Calculated properties

Q: What does HSE give for fluorine at an interstitial site in zinc-blende CdTe (atoms exchanged with reservoirs of the pure elements) (remark: a lower state may be missing; not checked against measurements)?
A: The formation energy with Fermi level in mid gap is -2.08 eV, the most stable charge with Fermi level in mid gap is -1 e, the formation energy with Fermi level at valence band top (charge +1) is -1.79 eV and the formation energy with Fermi level at valence band top (charge -1) is -1.30 eV.

Q: What does r²SCAN with HSE06 band edges give for a cerium-for-boron substitution in c-BN (atoms exchanged with reservoirs of the pure elements) (remark: not converged with the cell's size; not checked against measurements)?
A: The formation energy with Fermi level in mid gap is 12.24 eV and the most stable charge with Fermi level in mid gap is 1 e.

Task: estimate the r²SCAN with HSE06 band edges result for a zinc-for-dysprosium substitution in C-type Dy<sub>2</sub>O<sub>3</sub> (8a site, 6-fold coordinated by O, average neighbour distance 2.28 Å, with elemental reservoirs) (remark: a lower state may be missing; the guest's 4f shell is frozen; not checked against measurements).
Answer: formation energy with Fermi level in mid gap 6.84 eV and most stable charge with Fermi level in mid gap -1 e